formula & symmetry & method & remark & formation energy [eV per atom] \\
\hline
Sr$_2$AlGeP & P2$_1$/m, monoclinic & PBEsol+D3(BJ) & doubtful: it includes the strain energy of another functional's geometry & -0.77 \\